DFT results

According to r2SCAN, In2Pb3Te3I2(021) (Cmcm) has a specific surface energy of 0.11 J/m2.
According to r2SCAN, Mg23Y6H (Fm-3m) has a total magnetic moment per atom of 0.00 Bohr magnetons per atom.
At the r2SCAN level, aragonite-type samarium borate (remark: 4f moments left out) shows a total magnetic moment per atom of 0.00 Bohr magnetons per atom.
According to r2SCAN+rVV10, Pt2HfMgSb2 (P-4m2) has a total magnetic moment per atom of 0.00 Bohr magnetons per atom.
At the r2SCAN+rVV10, against HSE06's band edges level, Sb_Te in ordered Cd0.5Zn0.5BeTe2 (I-4) shows an acceptor level position above Ev of 0.72 eV, a deepest defect transition level, from the nearer of the VBM and CBM of 0.72 eV, an acceptor PL peak energy of 1.82 eV and a classical capture barrier height in the configuration coordinate diagram of 3.29 eV.
At the r2SCAN+rVV10 level, ReSb5O28S4 (P1) shows a total magnetic moment per atom of 0.00 Bohr magnetons per atom.
At the HSE06 level, Ca3SnO (P63/mmc) shows a computed E_gap of 0.87 eV.
According to r2SCAN, ZrNi2Sb (P6_3/mmc) has a compression modulus of 159 GPa.
At the r2SCAN level, In2Ca9O12 (Cmcm) shows a D_calc of 4.19 g/cm3, an energy relative to competing phases of 29 meV per atom and a crystal binding energy relative to isolated atoms of 5.41 eV/atom.
At the r2SCAN+rVV10 level, β-BaZn2As2 (I4/mmm) shows a shear modulus of 30 GPa and a Young's modulus E of 77 GPa.
At the r2SCAN+rVV10 level, Sr2Sn (Pnma) shows a computed E_gap of 0.45 eV.
According to r2SCAN+rVV10, without spin-orbit coupling, averaged at 300 K, over all directions, RbKNa2Bi2Si2O13C2 (P1) has a mean hole effective mass mh* of 14.17 m_0.
At the r2SCAN level, Lu2BeO4 (Pnma) shows a shear modulus of 87 GPa and a Young's modulus E of 223 GPa.
At the r2SCAN+rVV10 level, TaHg2F6 (P-31c) shows a heat of formation of -2.66 eV/atom.
According to r2SCAN+rVV10, TlGeAsO6 (P312) has a total magnetic moment per atom of 0.00 Bohr magnetons per atom.
At the r2SCAN level, Zr3SiC (Cmcm) shows a volume per atom of 17.3 A^3/atom.
At the r2SCAN with the RPA's correction level, TiPt2 (Immm) shows a RPA-corrected average energy of a set of vacancies of 2.09 eV.
According to HSE06, TcSnTi2Zr4Se16 (C2/m) has a computed E_gap of 0.30 eV.
According to r2SCAN+rVV10, Ti2PbO6 (C2/m) has a shear modulus of 67 GPa and a Young's modulus E of 176 GPa.
According to r2SCAN, Ni2Ta3Ti (Fmm2) has a compression modulus of 211 GPa.
According to HSE06, Ba2Ti2Si3O12 (P213) has a total magnetic moment per atom of 0.00 Bohr magnetons per atom.
At the r2SCAN level, BeSiB2N4 (Pmn2_1) shows a volume per atom of 7.0 A^3/atom.
At the r2SCAN (on a learned potential's structures, which DFT didn't relax again where its forces were small, with any size correction from that potential's own relaxations) level, double perovskite IrCaBa2O6 shows a V_O hopping barrier E_mig for the easiest percolating pathway of 1.69 eV.
According to HSE06, Ba2PN3 (Cmcm) has a computed min. direct gap of 2.67 eV and a computed Eg (with SOC) of 2.61 eV.